Simulation summary

formula	symmetry	theory	density of electronic states g(E) within roughly 0.2 eV on either side of the Fermi level [states/eV per atom]
Cr₂Ir	Fd-3m, cubic	AM05	0.731